[ωB97X-D3(BJ)] gaseous PtOBr, name: bromooxoplatinum (remark: a ground state's spin is unsure): ZPVE = 0.079 eV
[r2SCAN+rVV10] amorphous Ta2O5 with 4.7 OH per nm², reaction BuPO3H2 → O2P(OH)Bu* + H* (by O-H scission; BuPO3H2 = butylphosphonic acid), 1.27 nm² cell (remark: not checked against measurements; one patch of a glass that a learned potential made; the slab has a lower form): reaction energy before product desorption, relative to the separated reactants = -1.96 eV